Calculated properties

At the r2SCAN+rVV10 level, the reaction O(g) → O(surface) on H-terminated Ge(111) (one H per top Ge) with 14.4 O per nm² adsorbed (1.25 nm² surface cell) (remark: this method missed its lab check on metals; a rebuilt layer, which a real surface needn't reach) shows an average reaction energy from zero to this coverage of -5.40 eV.
At the r2SCAN+rVV10 level, the reaction HF(g) → F(surface) + 1/2 H2(g) on F-covered 4H-SiC(11$\bar{2}$0) (bare starting surface, 14.9 F nm⁻²) (1.07 nm² surface cell) (remark: this method missed its lab check on metals; a rebuilt layer, which a real surface needn't reach) shows an average reaction energy from zero to this coverage of -1.66 eV.
At the rev-vdW-DF2//r2SCAN+rVV10 level, the reaction O(g) → O(surface) on O/Au(111) with 27.5 O atoms nm⁻² adsorbed on the originally clean surface (0.87 nm² surface cell) (remark: r2SCAN+rVV10 missed its lab check; a rebuilt layer, which a real surface needn't reach) shows an average reaction energy from zero to this coverage of -3.21 eV.
At the rev-vdW-DF2//r2SCAN+rVV10 level, the reaction O(surface) + H2S(g) → S(surface) + H2O(g) on initially bare rutile TiO2(110), after replacing 7.8 O per nm² by S (1.15 nm² cell) (remark: not checked against measurements; sensitive to the slab's thickness) shows an average reaction energy from zero to this coverage of 0.61 eV and a ΔE$_{r}$ averaged over the coverage interval starting at 5.2 nm⁻² and ending at this coverage of 0.57 eV.